C15 HfZn2 [Fd-3m] was studied in optB88-vdW, where its density of states N(E) averaged over approximately E_F ± 0.4 eV equals 0.919 states/eV per atom. Within vdW-DF-C09, Cd_{Co} in Li₂CoNiO₄ [Imma, no. 74] (1 in 4) is found to have a density of states N(E) averaged over approximately E_F ± 0.4 eV of 0.322 states/eV per atom, a near-E_F spin polarization of 52.21 %, a total spin moment m_s of the cell of 3.011 μ_B and a largest on-site spin moment of 0.581 μ_B. Within DFT-PBE, Ru₃IrO₈ [Pmmm, no. 47] is found to have a density of states N(E) averaged over approximately E_F ± 0.4 eV of 0.608 states/eV per atom. Pt₂SSe₃ [P2/m, no. 10] was studied in DFT (LDA), where its density of states N(E) averaged over approximately E_F ± 0.4 eV equals 0.189 states/eV per atom. Within DFT-PBE, Gaᵢ⁰ in Mo₄GaSe₄S₄ [Cm, no. 8] (26-atom cell) (remark: doubtful) is found to have a density of states N(E) averaged over approximately E_F ± 0.4 eV of 0.210 states/eV per atom. A neutral B interstitial in LaB6 [Pm-3m] (28-atom cell) was studied in DFT-PBEsol, where its density of states N(E) averaged over approximately E_F ± 0.4 eV equals 0.136 states/eV per atom. P substituting for C in NbC [I4/mmm] (under +1.6% of biaxial strain in the (001) plane, 1 in 16) was studied in vdW-DF-C09, where its density of states N(E) averaged over approximately E_F ± 0.4 eV equals 0.349 states/eV per atom. Pt₃TeSe₅ [P3m1, no. 156] was studied in r2SCAN+rVV10 (remark: doubtful: the average over energy may be far from the value at the Fermi level itself, and can even change the other way), where its density of states N(E) averaged over approximately E_F ± 0.4 eV equals 0.222 states/eV per atom.